DFT results

* TiCuH (titanium copper hydride) in P4/mmm: PBEsol with the coupling to phonons Sommerfeld coefficient 5.57 mJ/(mol K²)
* Ti2CN in P4/mmm: PBEsol with the coupling to phonons Sommerfeld coefficient 4.33 mJ/(mol K²)
* MoTc2Al intermetallic in Fm-3m: PBEsol with the coupling to phonons Sommerfeld coefficient 11.31 mJ/(mol K²)
* ScRu2 intermetallic in P63/mmc: PBEsol with the coupling to phonons Sommerfeld coefficient 13.82 mJ/(mol K²)
* Li2ZnGe in P63/mmc: PBEsol with the coupling to phonons Sommerfeld coefficient 1.05 mJ/(mol K²)
* Ag3Hg2GaO2 (silver mercury gallium oxide) in P-3m1: PBEsol with the coupling to phonons Sommerfeld coefficient 4.46 mJ/(mol K²)
* CaRh2 in Fd-3m: PBEsol with the coupling to phonons Sommerfeld coefficient 25.05 mJ/(mol K²)
* TlSe in Fm-3m: PBEsol with the coupling to phonons Sommerfeld coefficient 4.94 mJ/(mol K²)
* Hf2V3Os in R-3m: PBEsol with the coupling to phonons Sommerfeld coefficient 12.03 mJ/(mol K²)
* Au2InPb3 intermetallic in P-4m2: PBEsol with the coupling to phonons Sommerfeld coefficient 10.62 mJ/(mol K²)
* TiMoTc2 in Fm-3m: PBEsol with the coupling to phonons Sommerfeld coefficient 4.13 mJ/(mol K²)
* Li2Ti4N5 (lithium titanium nitride) in P-3m1: PBEsol with the coupling to phonons Sommerfeld coefficient 13.55 mJ/(mol K²)
* Lu2RhIr intermetallic in P4/mmm: PBEsol with the coupling to phonons Sommerfeld coefficient 4.20 mJ/(mol K²)
* Zr2Nb5Zn intermetallic in P4/mmm: PBEsol with the coupling to phonons Sommerfeld coefficient 43.66 mJ/(mol K²)
* Ag2HgZn in P4/mmm: PBEsol with the coupling to phonons Sommerfeld coefficient 3.41 mJ/(mol K²)
* Lu2RuZn intermetallic in P4/mmm: PBEsol with the coupling to phonons Sommerfeld coefficient 7.67 mJ/(mol K²)
* CaLaBe2Si2 (calcium lanthanum beryllium silicide) in P-3m1: PBEsol with the coupling to phonons Sommerfeld coefficient 9.40 mJ/(mol K²)
* Ru2AlSi in Fm-3m: PBEsol with the coupling to phonons Sommerfeld coefficient 5.64 mJ/(mol K²)
* Mg2TlPb in Fm-3m: PBEsol with the coupling to phonons Sommerfeld coefficient 7.20 mJ/(mol K²)
* CsCl-type PdLi in Pm-3m: PBEsol with the coupling to phonons Sommerfeld coefficient 2.37 mJ/(mol K²)
* WMoB2 (tungsten molybdenum boride) in Amm2: PBEsol with the coupling to phonons Sommerfeld coefficient 6.46 mJ/(mol K²)
* CaHgIn2 intermetallic in Cmcm: PBEsol with the coupling to phonons Sommerfeld coefficient 6.91 mJ/(mol K²)
* Na3Ba5Pt intermetallic in I4mm: PBEsol with the coupling to phonons Sommerfeld coefficient 12.25 mJ/(mol K²)
* Ta4Cu3 intermetallic in P6/mmm: PBEsol with the coupling to phonons Sommerfeld coefficient 17.61 mJ/(mol K²)
* Zr2Ga in I4/mcm: PBEsol with the coupling to phonons Sommerfeld coefficient 9.22 mJ/(mol K²)
* TiCu4Ag intermetallic in F-43m: PBEsol with the coupling to phonons Sommerfeld coefficient 22.74 mJ/(mol K²)
* Ti2MoHg intermetallic in Fm-3m: PBEsol with the coupling to phonons Sommerfeld coefficient 10.92 mJ/(mol K²)
* Ba5Ga5Pb intermetallic in P-6m2: PBEsol with the coupling to phonons Sommerfeld coefficient 12.19 mJ/(mol K²)
* In2Pb4Sn intermetallic in I4/mmm: PBEsol with the coupling to phonons Sommerfeld coefficient 18.18 mJ/(mol K²)
* AgCuSe2 (silver copper selenide) in P-4m2: PBEsol with the coupling to phonons Sommerfeld coefficient 10.19 mJ/(mol K²)
* Ta2NbGaB4 (tantalum niobium gallium boride) in P3m1: PBEsol with the coupling to phonons Sommerfeld coefficient 8.53 mJ/(mol K²)
* Ba2Al2GeSi in P-6m2: PBEsol with the coupling to phonons Sommerfeld coefficient 17.15 mJ/(mol K²)